Simulation summary

Within r²SCAN ΔSCF, a Ga atom (neighbours O at 1.85, 1.85 and 1.86 Å; H at 1.61 Å; nearest metal In at 3.03 Å; 1.61 Å from the defect) at an O vacancy holding one H (charge +1; as H on metal; the missing O was bonded to 2 Ga and 1 Zn; nearest metals Ga at 1.7 Å, Zn at 2.1 Å, Ga at 2.8 Å, Zn at 2.9 Å and In at 3.4 Å) in a-In–Ga–Zn–O with cation ratio In:Ga:Zn = 2:1:2 (remark: not checked against measurements; a learned potential made the glass; includes a lasting rearrangement of the glass; without the cell's charged background, about 0.2 eV higher per unit of positive charge) is found to have a XPS chemical shift ΔEb of the Ga 2p level relative to its mean in the defect-free film of 0.49 eV.
Within GGA-PBEsol, the band of the Al-O stretch of OH bonded to two Al (mixed with the Al-O stretch of OH bonded to two Al and Ti; the lower in wavenumber of 2 such; one mode per cell) at the reacting site after the step O-SiMe3* + TiCl4 → O-TiCl3* + SiMe3Cl (earlier: SiMe3(NMe2) binds at O-H and loses NMe2 as HNMe2) on hydroxylated α-Al2O3(0001) with a bridging OH density of 15.3 nm⁻² (simulation cell of 1.4 nm²) (remark: not checked against measurements; the product may have lower forms; less sure, as it couples to atoms that were held) is found to have an IR intensity per cell from the dynamic dipole normal to the surface of 14 km/mol.
An O atom (neighbours In at 2.07 Å (which has 5 O), In at 2.21 Å (5 O), In at 2.26 Å (6 O), In at 2.28 Å (6 O); 2.63 Å from the defect) at interstitial H (charge -1; as H on metal; nearest metals In at 1.8 Å, In at 1.9 Å, Zn at 2.9 Å, In at 3.0 Å and In at 3.2 Å) in amorphous ternary oxide containing indium and zinc in a mole ratio of 2 to 1 was studied in LAK on r²SCAN geometries (remark: such values missed their lab check; a learned potential made the glass; usually not the lowest form at this charge), where its ¹⁷O NMR quadrupolar coupling parameter C_Q equals 3.32 MHz and its asymmetry parameter of the nuclear quadrupole interaction equals 0.57.
The band of the umbrella of CH3 bonded to Si (2 modes per cell) at the reacting site after the step SiMe3* → SiMe2* + Me* (earlier: SiMe3(NMe2) dissociates at its bond to NMe2) on bare Ru(0001) (1.0 nm² cell) was studied in rev-vdW-DF2 (remark: not checked against measurements; the product may have lower forms), where its IR intensity per cell from the dynamic dipole normal to the surface equals 6.0 km/mol.
Within PW6B95-D3(BJ)//ωB97X-D3(BJ), the product complex (PC) for the ligand exchange InHCl2(g) + AlH3(g) → InH2Cl(g) + AlH2Cl(g) (singlet spin state) (remark: not checked against measurements) is found to have a ΔH(298 K) relative to separated reactants of -193.0 kJ mol⁻¹.
Within DD-PBE0 + transition-state theory with r²SCAN prefactors, interstitial H in amorphous In-Ta oxide (In:Ta = 5:1) (mean over sites) (remark: a learned potential made the glass; not checked against measurements; in r2SCAN it would probably ionise first at most sites) is found to have a log10 rate constant (s⁻¹) at 100 °C for M–H → M′–H transfer over the lowest barrier, q = -1 of 0.1, a log10 rate constant (s⁻¹) at 250 °C for M–H → M′–H transfer over the lowest barrier, q = -1 of 3.9 and a log10 rate constant (s⁻¹) at 400 °C for M–H → M′–H transfer over the lowest barrier, q = -1 of 6.0.
Within GGA-PBEsol, random substitution of aluminum by germanium in scandium trialuminide in Pm-3m, cubic (5.8 defects per 100 lattice sites, i.e. 8% of the Al sublattice) is found to have a typical Ge–Ge nearest-neighbor distance of 3.38 angstrom, a typical separation of Ge from its nearest Sc neighbour of 2.81 angstrom, a typical separation of Ge from its nearest Al neighbour of 2.86 angstrom, a typical Sc–Sc nearest-neighbor distance of 4.01 angstrom, a typical separation of Sc from its nearest Al neighbour of 2.86 angstrom and a typical Al–Al nearest-neighbor distance of 2.85 angstrom.
Within HSE, a palladium atom occupying a titanium lattice site in antiferrodistortive STO (spin state with total moment 1 μB for defect charge -1 and 2 μB for defect charge -2) (remark: the carrier changes its orbital on the way; depends on the cell's size; may include a distortion of the host itself; from an extrapolated curve; such barriers missed their lab check, and real ones can be far lower) is found to have a classical hole-capture energy barrier from the crossing of the configuration-coordinate curves, initial charge -2 of 0.25 eV.
Within binary-encounter-Bethe (BEB) theory on G0W0 levels//ωB97X-D3(BJ), gaseous GeH2(PMe3) (name: dihydrido(trimethylphosphine)germanium) (remark: this method missed its lab check) is found to have a maximum total electron-impact ionization cross section of 18.8 Å².
the gas-phase protolysis SiH(CH3)3 + PH3 → CH3Si(CH3)2PH2 + H2 was studied in PBE0-D3(BJ)//ωB97X-D3(BJ) (remark: the same calculation in ωB97M-V missed its lab check on activation energies), where its enthalpic barrier at 298 K from infinitely separated reactants along the singlet reaction path equals 224.7 kJ mol⁻¹.
An In atom (with a share of the trapped electrons; neighbours O at 2.05, 2.06 and 2.19 Å; nearest metal In at 2.82 Å; 2.88 Å from the defect) at an O vacancy holding one H (charge -1; as H on metal; the missing O was bonded to 3 In; nearest metals In at 1.7 Å, In at 2.0 Å, In at 2.3 Å, In at 2.9 Å and Zn at 3.4 Å) in amorphous ternary oxide containing indium and zinc in a mole ratio of 5 to 1 was studied in LAK ΔSCF on r²SCAN geometries (remark: not checked against measurements; a learned potential made the glass; the structure isn't a minimum in HSE06; it may ionize in a larger cell; metals trap two of the electrons, and in HSE06 such forms are almost never as stable as charge +1; without the cell's charged background, about 0.2 eV higher per unit of positive charge), where its XPS chemical shift ΔEb of the In 3d level relative to its mean in the defect-free film equals -0.45 eV.
the dissociation of adsorbed NH3 into NH2* and H* on Ir(211) bearing 1.6 hexafluoroacetylacetonate per nm² (1.82 nm² cell, hfac: hexafluoroacetylacetonate) was studied in optB88-vdW//rev-vdW-DF2 (remark: the same calculation in rev-vdW-DF2 missed its lab check on clean surfaces' barriers; any barrier to entering the layer is left out), where its transition-state energy referenced to the vapor-phase reactant equals -0.61 eV.
Au on Si's site next to In on Si's site in diamond cubic Si in Fd-3m (charge +1, spin 1/2, about Cs symmetry, nucleus: Si with 3 Si at 2.33 to 2.37 Å and 1 Au at 2.43 Å, 4.15 Å from the atom with the most spin, mean of 2 alike) was studied in PBEsol on HSE06 geometries (remark: rough, as it's sensitive to the k-mesh; the isotropic part lacks core polarization), where its A_iso(²⁹Si) equals -11.8 MHz and its silicon-29 dipolar hyperfine coupling constant (A∥ − A_iso)/2 equals -6.15 MHz.
Within HSE, Ge on Si's site next to interstitial Na in α-quartz SiO2 in P3221 (net spin 0 μB at charge +1 and 1 μB at charge 0, in a metastable form at charge 0) (remark: one charge is never the lowest (negative U)) is found to have a (+1/0) CTL above the VBM of 6.08 eV and a (+1/0) CTL below the CBM of 1.74 eV.
Within optB88-vdW on rev-vdW-DF2 geometries, an ordered monolayer of the carboxylic acid C12H24O3 (R-COOH → RCOO* + ½ H2, R = 11-hydroxyundecyl) on bare Ni(111) (5.5 molecules per nm², 2 per cell) (remark: not checked against measurements; uncertain by about 0.2 μB) is found to have an adsorption-induced change in the spin magnetic moment of the ferromagnetic slab of 0.1 μB per molecule.
Within r²SCAN, GaN (P63mc) with Y on 2.78% of the Ga sites (1.2×10²¹ cm⁻³) (periodic array of neutral dopants, at the undoped r2SCAN lattice, site symmetry 3m) (remark: not checked against measurements) is found to have an average distance from Y to its nearest neighbors of 2.170 angstrom, a d_min(Y–NN) of 2.162 angstrom, a largest distance from Y to a nearest neighbor of 2.194 angstrom, a distance of Y from the ideal lattice position of 0.03 angstrom and a mean nearest-neighbour distance at the substitution site in the pristine host of 1.948 angstrom.
the reaction Al(iPr-amd)I2* → AlI2* + iPr-amd* on Al/Cu-terminated η2-CuAl(001) (axes b < c < a) (iPr-amd: N,N'-diisopropylacetamidinate) was studied in optB88-vdW//rev-vdW-DF2 (remark: this method puts whole depositions too far uphill), where its energy of reaction with all species adsorbed separately equals -0.12 eV.
Within transition-state theory on r²SCAN+rVV10, the reaction Y-O + H2 → Y-H + H-O of one molecule with one Y-O bond in amorphous Y2O3 (at one 2.28 Å bond picked for a low product, with the attacked Y bonded to 6 O, and the leaving O to 4 Y at angles of 89°, 100° and 134° to the bond) (remark: not checked against measurements; a learned potential made the glass; other bonds change too; may be several orders of magnitude too high; the search is unsure in glasses with a metal; the attacked bond doesn't fully break; no tunnelling or back reaction) is found to have a log10(k/s⁻¹) at 25 °C, with the molecule already next to the bond of 8.2 and a log10 of the reaction rate per bond in s⁻¹ at 25 °C, in equilibrium with the gas at 1 bar of -3.7.
Dissolved Ta in RuTi in Pm-3m (rich limits set by the pure elements or spontaneous vacancies, ignoring other compounds) was studied in PBEsol on r²SCAN geometries (remark: the same calculation in r2SCAN missed its lab check; this route is in doubt), where its equilibrium Ea for Ru-vacancy-assisted diffusion from the ground-state site, Ru-rich equals 9.51 eV and its equilibrium activation energy for diffusion by the Ru vacancy mechanism, relative to its most stable site (Ti-rich limit) equals 5.37 eV.
Within r²SCAN, iridium diffusion by exchange with a vacancy in titanium silicon carbide in P6_3/mmc, hexagonal (occupying the Si lattice site, associated with a missing Si atom) (remark: this method missed its lab check) is found to have an extrinsic diffusion activation energy (fixed vacancy concentration) of 0.63 eV.
Within r²SCAN+rVV10 on rescaled r²SCAN geometries, an oxygen interstitial defect in Ta5N6 in P6_3/mcm, hexagonal (additional low-energy O_i geometry, neighbours Ta ×4 and N ×6, nearest pristine-lattice Ta site at 1.79 Å) (remark: not checked against measurements; the real crystal is probably full of vacancies, unlike this ideal one) is found to have an E − E_ref (no ZPE, ref. = most stable site in r2SCAN, with O adjacent to 3 Ta + 4 N) of 0.04 eV.
CH3I* → CH3* + I* on Si-terminated ZrSi2(021) (c < a < b) was studied in RPBE//rev-vdW-DF2 (remark: not checked against measurements), where its energy of reaction with all species adsorbed separately equals -1.93 eV.
The reaction Sc* + 3 F* + Hacnac(g) → Sc vacancy + ScF2(acnac)(g) + HF(g) (acnac = 4-iminopent-2-en-2-olate) at a top Sc atom (originally bonded to 5 F) on fivefold site of ScF3(100) (cell area 1.62 nm²) was studied in rev-vdW-DF2//r²SCAN+rVV10 (remark: r2SCAN+rVV10 missed its lab check on which materials etch; includes a rearrangement of the surface; the vacancy's form may be peculiar to r2SCAN+rVV10), where its overall reaction energy per atom removed equals 4.52 eV.
Within r²SCAN ΔSCF on r²SCAN+rVV10 geometries, a C atom (bonded to 3 H and C; one of 2 alike) of intact adsorbed iPrOH on clean Cu(111) (adsorbate coverage of 1.14 per nm²) (remark: not checked against measurements) is found to have an initial-state part of the C 1s shift (relative to C bonded to 3 H and C in gaseous iPrOH, a mean over 2 such atoms, after adding the adsorbate-free surface's work function) of 1.04 eV.